Relaxed structures from a DFT study of a Si vacancy near the interface of HfO2/SiO2 on Si(110)

They can include metastable forms and reference structures, such as a clean host or a free molecule. Learned potentials proposed many of the starting structures, and made any amorphous part.

A periodic cell (H8Hf68O260Si243, charge -2), relaxed in HSE06:
579
Lattice="10.8885 11.549 0 -10.8885 11.549 0 -0.6497 0.8591 35.8661" pbc="T T T"
Si 1.518 4.709 0.186
Si 0.833 7.149 0.23
Si 2.641 9.784 0.197
Si 2.393 17.452 0.204
Si -2.901 5.956 0.31
Si -4.173 7.962 0.268
Si 6.704 7.989 0.322
Si -8.374 10.033 0.274
Si -2.999 10.036 0.349
Si -2.867 17.577 0.279
Si 1.182 19.555 0.333
Si 7.924 10.049 0.376
Si -8.313 14.06 0.432
Si -4.12 15.534 0.381
Si 6.727 15.501 0.374
Si 1.247 11.679 0.549
Si -4.382 11.94 0.537
Si -2.777 13.612 0.538
Si 2.578 13.634 0.488
Si 8.128 13.627 0.545
Si 6.532 11.944 0.55
Si -9.64 12.043 0.556
Si 1.134 15.493 0.556
Si 3.808 5.934 2.042
Si 3.928 17.53 2.098
Si 0.039 4.165 2.237
Si -0.276 7.813 2.215
Si 5.281 7.815 2.232
Si -5.593 7.934 2.182
Si -6.997 9.845 2.218
Si 3.941 9.758 2.213
Si -1.596 5.879 2.313
Si -1.564 9.82 2.257
Si 5.326 15.613 2.291
Si -5.536 15.702 2.312
Si -1.54 17.544 2.269
Si -0.168 19.497 2.288
Si -1.534 21.452 2.29
Si -0.123 0.253 2.426
Si -1.342 2.248 2.382
Si -0.117 11.685 2.439
Si 5.193 11.742 2.407
Si -5.737 11.82 2.392
Si -1.429 13.633 2.426
Si 3.93 13.708 2.389
Si -6.966 13.818 2.356
Si -0.191 15.609 2.448
Si 2.652 5.983 4.134
Si 1.183 7.848 4.117
Si 2.586 17.551 4.117
Si -2.921 5.977 4.221
Si -4.278 7.9 4.157
Si 6.638 7.912 4.161
Si -8.325 9.832 4.186
Si -2.908 9.82 4.194
Si 2.561 9.766 4.15
Si 8.011 9.829 4.221
Si -4.255 11.757 4.222
Si 6.682 11.771 4.224
Si 8.036 13.715 4.205
Si -4.199 15.626 4.222
Si 6.636 15.611 4.242
Si -2.866 17.56 4.211
Si 1.197 19.466 4.205
Si 1.195 4.139 4.269
Si 1.252 11.713 4.293
Si -9.63 11.787 4.276
Si -2.885 13.673 4.265
Si 2.531 13.697 4.267
Si -8.344 13.767 4.254
Si 1.212 15.643 4.304
Si -0.153 0.221 6.139
Si -1.533 5.992 6.124
Si 3.915 5.994 6.122
Si -5.617 7.907 6.089
Si -0.142 7.894 6.083
Si 5.295 7.894 6.095
Si -6.955 9.835 6.114
Si -1.531 9.808 6.121
Si 3.939 9.809 6.085
Si -0.162 11.734 6.15
Si -5.611 11.771 6.132
Si 5.289 11.753 6.117
Si -6.952 13.712 6.141
Si -5.59 15.632 6.125
Si 5.266 15.606 6.139
Si -1.513 17.55 6.132
Si 3.914 17.536 6.091
Si -0.141 19.461 6.145
Si -1.51 21.386 6.143
Si -1.513 2.154 6.157
Si -0.153 4.084 6.192
Si -1.505 13.674 6.177
Si 3.926 13.678 6.153
Si -0.161 15.622 6.216
Si -2.901 5.993 8.027
Si -4.281 7.898 8.018
Si 1.228 7.907 8.016
Si 6.619 7.904 8.025
Si -2.913 9.815 8.043
Si 2.594 9.822 8.034
Si 1.23 11.737 8.018
Si -9.654 11.767 8.013
Si -4.254 11.762 8.047
Si 6.631 11.76 8.045
Si -2.893 17.543 8.031
Si 1.21 4.068 8.125
Si 2.589 5.975 8.081
Si -8.303 9.842 8.053
Si 7.984 9.822 8.055
Si -8.307 13.703 8.062
Si -2.883 13.688 8.098
Si 2.568 13.678 8.069
Si 8.001 13.687 8.081
Si -4.245 15.611 8.052
Si 1.215 15.605 8.133
Si 6.636 15.608 8.052
Si 2.579 17.524 8.06
Si 1.236 19.467 8.053
Si -1.475 6.005 9.889
Si -5.643 7.896 9.942
Si -0.133 7.924 9.932
Si 5.253 7.891 9.947
Si -0.189 11.731 9.855
Si -1.47 17.555 9.894
Si -0.184 23.292 9.853
Si -1.486 2.133 9.995
Si 3.913 5.941 10.044
Si -6.977 9.839 10.017
Si -1.536 9.819 9.954
Si 3.911 9.828 10.007
Si -5.619 11.765 9.96
Si 5.267 11.757 9.958
Si -6.993 13.699 10.013
Si -1.48 13.676 10.005
Si 3.893 13.69 10.012
Si -5.578 15.589 9.996
Si 5.306 15.583 9.994
Si 3.916 17.489 10.023
Si -0.134 19.477 9.956
Si -1.529 21.379 9.963
Si -0.159 4.08 10.054
Si -0.16 15.627 10.06
Si -9.765 11.743 11.742
Si 1.123 11.735 11.74
Si -2.802 6.007 11.779
Si -4.189 7.886 11.77
Si 6.706 7.887 11.774
Si -4.22 11.776 11.833
Si 6.666 11.775 11.834
Si -8.515 13.727 11.846
Si 2.371 13.721 11.843
Si -4.033 15.581 11.794
Si 6.854 15.579 11.791
Si -2.798 17.555 11.783
Si 1.239 7.871 11.852
Si -2.857 9.831 11.915
Si 2.519 9.845 11.945
Si 8.033 9.833 11.92
Si 1.245 19.424 11.865
Si 2.543 5.945 11.994
Si -8.369 9.853 11.952
Si -2.783 13.614 11.967
Si 8.104 13.612 11.96
Si 2.545 17.494 11.978
Si 1.027 4.074 12.114
Si 1.032 15.622 12.115
Si -5.512 15.658 13.522
Si 5.376 15.655 13.519
Si -5.732 11.987 13.587
Si 5.153 11.982 13.587
Si -7.046 13.899 13.592
Si 3.841 13.895 13.588
Si -5.51 8.012 13.668
Si 5.382 8.009 13.67
Si -6.795 9.929 13.725
Si 4.091 9.922 13.72
Si -0.137 11.713 13.685
Si -0.138 23.261 13.686
Si -1.611 5.995 13.781
Si 4.068 6.009 13.8
Si -0.086 7.786 13.757
Si -1.409 9.691 13.816
Si -1.605 17.545 13.785
Si 4.07 17.557 13.788
Si -0.082 19.337 13.766
Si -1.409 21.239 13.82
Si -1.673 1.899 14.09
Si -0.45 3.99 14.127
Si -1.672 13.448 14.094
Si -0.448 15.539 14.13
O -9.671 11.85 14.671
O 1.219 11.862 14.669
H -5.007 12.229 14.837
H 5.873 12.223 14.839
H -2.593 6.208 14.881
H -2.589 17.755 14.884
O -4.552 8.343 14.965
O 6.336 8.339 14.97
O -7.583 14.335 15.127
O 3.3 14.333 15.121
O 0.816 7.801 15.169
O -5.245 15.513 15.193
O 5.636 15.513 15.191
O 0.819 19.359 15.178
O 3.52 5.481 15.299
O -2.151 9.341 15.258
O 3.511 17.028 15.284
O -2.149 20.886 15.262
O -7.045 9.721 15.356
O 3.835 9.709 15.35
O -2.636 13.026 15.399
O 8.247 13.025 15.392
O 0.227 4.225 15.647
O 0.228 15.772 15.65
Si -6.767 15.585 15.838
Si 4.113 15.585 15.831
Si -3.621 9.236 15.923
Si 7.268 9.233 15.926
O -4.04 10.796 16.121
O 6.848 10.793 16.119
Si -9.649 11.529 16.238
Si 1.242 11.528 16.233
O 0.417 10.146 16.374
O 0.413 21.698 16.397
Si 0.907 8.616 16.547
Si -3.266 12.14 16.623
Si 7.621 12.139 16.617
Si 0.911 20.168 16.559
Si -7.456 9.907 16.881
Si 3.428 9.897 16.876
O -8.208 11.343 16.931
O 2.682 11.336 16.926
O -10.385 12.696 17.014
O 0.503 12.684 17.021
Si -0.148 4.495 17.18
O 2.401 8.667 17.169
Si -0.151 16.036 17.184
O 2.408 20.223 17.172
O -3.7 8.5 17.347
O -1.505 5.374 17.35
O 7.191 8.498 17.351
O -6.827 15.468 17.431
O 4.049 15.472 17.423
O -1.508 16.915 17.356
O -4.342 12.975 17.53
O 6.543 12.971 17.524
O -2.099 11.657 17.644
O 8.79 11.658 17.636
O -0.062 8.025 17.67
O -0.049 19.561 17.68
O -0.475 3.164 18.031
O 1.036 5.253 17.985
O -0.479 14.703 18.03
O 1.032 16.792 17.992
O -6.379 9.913 18.09
O 4.506 9.901 18.085
Si 0.477 1.931 18.397
Si 0.476 13.473 18.401
O -3.843 5.893 18.643
Si -2.255 5.758 18.703
Si -2.254 17.299 18.712
O -3.842 17.437 18.652
O -8.956 13.868 19.007
O 1.931 13.863 19.009
Si -4.366 13.357 19.11
Si 6.522 13.356 19.104
O -1.91 7.332 19.153
Hf -4.036 7.945 19.172
Si -0.41 8.004 19.223
O -1.908 18.875 19.157
Hf -4.032 19.491 19.175
Si -0.407 19.543 19.23
O 7.306 14.723 19.341
Hf -7.233 15.267 19.34
Hf 3.654 15.261 19.335
O -3.579 14.722 19.354
Hf -1.765 11.138 19.494
Hf 9.128 11.133 19.483
O -0.102 1.014 19.637
Si 1.237 5.541 19.586
Si -6.665 9.487 19.648
Si 4.227 9.483 19.646
O -0.106 12.565 19.646
Si 1.232 17.075 19.594
O -6.115 7.913 19.667
O 4.777 7.908 19.672
O 5.015 13.607 19.747
O 2.822 5.563 19.815
O -5.872 13.61 19.753
O 2.817 17.104 19.819
O -3.169 9.627 19.881
O 7.728 9.625 19.88
O 0.583 6.986 19.974
O -0.513 9.44 19.962
O -3.619 12.168 19.972
O 7.274 12.169 19.964
O 0.577 18.518 19.987
O -0.506 20.983 19.961
O -1.904 4.996 20.087
O -8.15 9.808 20.135
O 2.743 9.803 20.138
O -1.899 16.538 20.096
O 0.561 4.38 20.475
O 0.562 15.906 20.479
O -5.875 16.339 20.512
O 5.012 16.344 20.494
Hf -3.903 4.561 20.718
O -5.649 10.134 20.721
O 5.251 10.135 20.708
Hf -3.899 16.107 20.733
O -4.194 6.73 21.015
O -4.188 18.277 21.021
Hf -9.271 13.008 21.066
Hf 1.609 13.017 21.076
O -7.885 14.495 21.127
O 3.004 14.496 21.127
Hf 4.495 6.651 21.432
Hf 4.491 18.199 21.424
O -1.855 11.287 21.535
O 9.043 11.291 21.521
Hf -3.974 10.765 21.598
Hf 6.92 10.771 21.592
O -7.71 12.032 21.803
O 3.169 12.032 21.8
Hf -0.8 4.685 21.923
Hf -0.798 16.201 21.931
O 3.094 7.971 22.03
O -10.161 11.198 21.98
O 0.721 11.202 21.991
Hf -6.298 13.657 21.986
Hf 4.587 13.652 21.986
O 3.087 19.517 22.02
O -1.35 7.443 22.102
Hf -8.4 9.998 22.146
Hf 2.486 9.999 22.146
O -4.499 14.616 22.074
O 6.381 14.618 22.055
O -1.343 19.009 22.109
Hf -0.9 9.432 22.232
Hf -0.891 20.989 22.228
O -2.828 5.032 22.518
O -2.813 16.583 22.525
O -3.098 9.212 22.596
O -5.229 12.007 22.63
O 5.651 11.999 22.619
O -3.092 20.77 22.599
O -1.438 2.903 22.697
O -1.446 14.426 22.716
O 1.012 2.156 22.813
O 3.402 5.585 22.802
Hf -3.162 7.126 22.817
O 1.012 13.707 22.832
O 3.397 17.129 22.792
Hf -3.152 18.679 22.817
O 0.946 8.781 22.937
O 0.95 20.334 22.945
O 0.522 5.557 22.989
O 0.514 17.099 22.987
O -5.287 7.405 23.111
O 5.609 7.401 23.115
Hf 10.133 12.439 23.224
Hf -0.743 12.423 23.254
Hf 1.779 18.525 23.448
Hf 1.781 6.982 23.459
O -7.136 14.447 23.723
O 3.747 14.443 23.723
Hf 7.574 14.464 23.74
O -7.112 10.011 23.772
O 3.78 10.013 23.768
Hf -3.316 14.444 23.768
O -1.091 10.487 23.893
O -2.651 12.52 23.903
O 8.224 12.539 23.851
O -1.089 22.055 23.884
O -4.92 16.225 24.472
O 5.965 16.238 24.454
Hf -6.884 16.394 24.547
Hf 4.003 16.395 24.54
Hf -6.012 8.486 24.645
Hf 4.876 8.487 24.641
O -4.618 10.12 24.635
O 6.276 10.115 24.621
Hf -5.934 11.671 24.581
Hf 4.969 11.67 24.578
Hf -8.987 13.85 24.734
O -2.553 6.702 24.753
O 3.332 7.113 24.837
O -4.839 13.408 24.81
O 6.041 13.421 24.778
Hf 1.915 13.839 24.753
O -2.563 18.255 24.757
O 3.329 18.654 24.827
O -10.706 12.708 24.999
O 0.211 12.68 25.019
O -7.773 12.326 25.249
O 2.083 4.28 25.275
O 3.135 12.312 25.263
O 2.093 15.822 25.287
O 0.69 6.809 25.363
Hf -2.617 10.536 25.413
Hf 8.271 10.504 25.39
O 0.699 18.342 25.358
O -2.95 3.517 25.64
O -2.951 15.06 25.663
Hf -3.744 5.442 26.016
O -5.027 7.087 26.008
O -1.24 9.174 25.984
Hf -3.749 16.988 26.033
O -5.034 18.624 26.014
O -1.199 20.723 25.959
Hf -1.093 7.309 26.132
Hf -1.084 18.854 26.113
O -1.959 11.997 26.48
O 8.883 11.99 26.45
O -6.384 9.222 26.621
O 4.516 9.23 26.615
O -5.666 11.803 26.638
O 5.274 11.803 26.635
O 3.881 5.418 26.667
Hf 6.413 13.897 26.725
O 3.896 16.975 26.668
Hf 1.738 5.682 26.82
Hf -4.473 13.895 26.756
Hf 1.764 17.235 26.823
O -9.305 13.596 26.871
O 1.605 13.583 26.89
O 7.361 9.805 27.047
Hf -10.997 12.049 27.03
O -3.544 9.889 27.083
Hf -0.079 12.045 27.076
O -6.498 14.119 27.203
O 4.389 14.119 27.195
O -2.325 6.14 27.34
O -2.295 17.673 27.329
O -9.168 10.832 27.38
O 1.742 10.817 27.43
Hf 3.257 12.334 27.421
Hf -7.653 12.354 27.415
O -4.671 15.82 27.428
O 6.22 15.825 27.398
Hf -6.408 7.335 27.498
Hf 4.456 7.34 27.485
O 0.122 4.692 27.561
O 2.445 7.543 27.627
O 0.158 16.219 27.577
O 2.464 19.096 27.633
Hf -5.183 10.219 27.941
Hf 5.747 10.199 27.935
O -0.129 7.416 27.993
O -0.103 18.954 27.968
Hf 1.125 20.586 28.285
Hf 1.118 9.01 28.354
Hf -6.516 15.737 28.44
Hf 4.409 15.737 28.442
O -0.444 1.735 28.451
O 2.433 4.553 28.483
O -0.497 10.42 28.532
O -4.061 13.136 28.498
O 6.778 13.225 28.507
O -0.411 13.302 28.486
O 2.468 16.104 28.483
O -0.528 21.965 28.46
Hf 1 3.046 28.678
Hf 1.044 14.594 28.706
Hf -1.163 5.696 29.028
O -5.489 8.497 28.954
O 5.372 8.496 28.956
O -6.628 11.439 29.014
O 4.299 11.431 29.008
Hf -1.104 17.221 28.99
O -6.006 17.609 29.046
O 4.936 17.608 29.055
O -8.269 13.395 29.246
O 2.634 13.372 29.258
O 7.966 11.282 29.55
O -2.823 11.292 29.691
O -2.617 16.171 29.721
O -2.69 4.639 29.755
Si -1.477 22.132 29.776
Si -1.352 10.661 29.904
Si 7.28 12.702 29.934
Si -3.578 12.694 29.967
O 0.108 4.314 30.091
O 0.203 15.886 30.143
O 1.731 20.524 30.095
O 1.701 8.809 30.161
O -1.866 20.669 30.227
O -6.213 14.84 30.321
O 4.658 14.845 30.334
O -1.626 9.247 30.538
O -1.234 6.801 30.648
Hf -6.801 12.706 30.593
Hf 4.1 12.686 30.59
O -2.57 13.749 30.623
O 8.323 13.722 30.584
O -1.142 18.308 30.639
Hf -5.481 7.228 30.68
Hf 5.346 7.201 30.672
O -0.427 11.565 30.858
O -4.874 12.444 30.886
O 6.024 12.442 30.9
O -0.618 22.927 30.872
Si -2.753 3.711 31.068
Si -2.716 15.298 31.069
O -3.68 19.002 31.134
O -3.666 7.659 31.206
Si -2.132 19.433 31.213
O -6.892 8.38 31.349
Si -2.084 7.964 31.384
O 3.982 8.366 31.41
O 0.339 2.213 31.491
Si 2.409 20.041 31.506
Si -0.002 3.798 31.647
Si 2.389 8.397 31.599
O 0.45 13.891 31.693
Si 0.057 15.465 31.725
Si -5.7 15.586 31.728
Si 5.175 15.582 31.742
O -6.082 17.124 31.71
O 4.865 17.14 31.721
O 6.764 15.386 31.891
O -4.1 15.47 31.862
O 1.796 18.605 31.92
O -1.529 4.011 32.095
O 1.879 6.957 32.107
O -7.63 11.808 32.111
O 3.286 11.76 32.09
Si -11.195 12.381 32.084
O -1.501 15.64 32.103
Si -0.2 12.468 32.161
O 1.109 4.502 32.544
O 2.002 9.505 32.688
O 1.093 16.245 32.678
O -1.837 19.945 32.716
O 2.056 21.065 32.685
O -6.435 14.635 32.824
O 4.4 14.65 32.836
O -1.821 8.368 32.939
O -1.597 12.662 32.943
O 9.241 12.653 32.932
O -10.083 11.735 33.032
Si 2.301 11.019 33.14
Si -8.632 11.052 33.136
O 0.879 11.777 33.118
Si 1.176 5.997 33.21
Si 1.279 17.78 33.202
O -0.364 6.43 33.368
O -0.191 18.209 33.672
Si -1.299 19.295 34.081
Si -1.248 7.501 34.208
Si -1.925 12.693 34.523
Si 8.979 12.737 34.524
Si -6.501 14.619 34.465
Si 4.35 14.595 34.474
O 2.26 18.004 34.487
O 1.865 5.969 34.654
O -8.189 11.032 34.696
O 2.827 11.008 34.678
O -2.546 6.765 34.875
H -5.731 8.804 34.947
O -2.713 11.324 34.906
O -2.722 14.04 34.946
O 8.137 14.061 34.932
O -8.03 14.63 34.939
O 2.807 14.573 34.946
O -5.715 15.961 34.944
O -2.481 18.528 34.86
H 5.18 8.834 34.977
O 8.233 11.358 34.959
O -5.81 13.247 34.994
O 5.073 13.251 35.018
O 5.082 15.958 34.967
O -0.602 20.438 34.983
O -0.46 1.349 35.176
O -0.499 12.762 35.232
H -0.462 16.195 35.282
H -0.343 5.009 35.352
O 1.316 9.184 35.783
